| crystal | symmetry | system | method | remark | volume per atom [Å3/atom] |
|---|---|---|---|---|---|
| GaInLu$_2$Se$_6$ | P$\bar{6}$m2 | - | PET-OMAD-S+D3(BJ) (machine-learned potential) | - | 25 |
| CuPt-ordered In$_2$PAs | - | +2% (0001) biaxial strain | PBEsol | - | 27 |
| Ti2Ta | P3m1 | - | r2SCAN+rVV10 | doubtful: this method may have relaxed the cell to another structure than the given one | 17 |
| MoW$_3$Se$_8$ | Imm2 | - | PBE+D3(BJ) | - | 20 |
| AlNi$_2$ | P$\bar{3}$m1 | uniaxially strained by +3% along [11$\bar{2}$0] | SevenNet-0 (machine-learned potential) | - | 12 |
| WCuSe$_4$ | P2/m | - | rev-vdW-DF2 | - | 21 |
| InSbTe$_2$ | I4/mcm | - | PBEsol | - | 30 |
| GaB$_3$N$_3$As | Cm | external pressure of 2 GPa | LDA | - | 11 |
| SnAl$_2$CdO$_6$ | P$\bar{3}$m1 | -0.75% (0001) biaxial strain | LDA | - | 11 |
| CuLiCl$_2$ | R$\bar{3}$m | external pressure of 9 GPa | MACE-MPA-0 (machine-learned potential) | - | 15 |
| CoMn$_2$Rb$_2$O$_4$ | C2/c | - | PBE+U | - | 17 |
| MgSr$_2$BaGe$_2$O$_8$ | P$\bar{3}$m1 | -4.5% (0001) biaxial strain | SevenNet-l3i5 (machine-learned potential) | - | 13 |